Crystal, Space group, System, Functional, Remark, Result
NO2SrTa, Pmc21, uniaxially strained by -1% along [010], r2SCAN meta-GGA, doubtful, hole eff. mass (directional harmonic avg.) 0.729 m_e
O6PbSiTe, P-6c2, -, DFT (PBEsol), -, hole eff. mass (directional harmonic avg.) 0.705 m_e; G_Hill 51.63 GPa; Young's modulus E in the Hill approximation 135.5 GPa; elastic tensor component C11 259.8 GPa; elastic tensor component C12 126.4 GPa